First-principles data

crystal	space group	system	theory	result
Ga8Al3	C2/m	-	DFT (r2SCAN)	V/N 17.1 A^3/atom
Zr8C3N4O	R-3m	B substituting for C, 1 in 6	DFT-PBEsol	energy of substitution 0.84 eV
monoclinic TaMo3Ir8Co4	Cm, #8	-	MACE-MPA-0 (machine-learned potential)	bulk elastic modulus 318 GPa
trigonal Nb3CrAl2C2	P3m1, #156	(11-20) slab, 7.6 Å slab	DFT (LDA)	calculated E_g 0.00 eV